| Compound | Symmetry | Functional | Remark | CsLaTe₂–CsLaS₂ mixing energy (R3m endmembers as reference) [meV per atom] |
|---|---|---|---|---|
| La₃Cs₃Te₂S₄ | P1, No. 1 | vdW-DF | doubtful: it includes the strain energy of another functional's geometry | 30.99 |